Task: estimate the PET-MAD-S 1.6 (machine-learned potential) result for the V(Mg)[0] defect (site 2 of 3) in rhombohedral Mg5S4Te [R-3m] (30-site supercell, all Δμ = 0 relative to the elemental phases).
Answer: formation energy 3.22 eV

Task: estimate the vdW-DF result for the In(Ga)[0] defect (site 2 of 2) in monoclinic InGa2Al3N6 [Cm] (36-site supercell, all Δμ = 0 relative to the elemental phases) (remark: doubtful: it includes the strain energy of another functional's geometry).
Answer: formation energy 1.61 eV